AlCoFe (P3m1) by GGA-PBEsol -> magnetic moment 0.7 μB per atom
AuNi₂Zn (P4/mmm), external pressure of 2.5 GPa by HSE06 hybrid DFT (remark: doubtful: the cell isn't fully relaxed) -> magnetic moment 0.2 μB per atom
FeGa₂Pt (P4/mmm), constrained to the FeNiGa₂ lattice by GGA-PBEsol -> magnetic moment 0.0 μB per atom
Ga₄MnNi (P4/mmm) by BEEF-vdW -> magnetic moment 0.4 μB per atom
C₄Cr₂TaW (C2/m) by HSE06 hybrid DFT -> magnetic moment 0.6 μB per atom
Ge₂Ni₂U (I4/mmm) by r2SCAN meta-GGA -> magnetic moment 0.1 μB per atom
AgCoRu (Pmm2), constrained to the RuIrCo lattice by GGA-PBEsol -> magnetic moment 0.5 μB per atom
Co₇Ti₂ (Fmmm) by DFT-LDA -> magnetic moment 0.7 μB per atom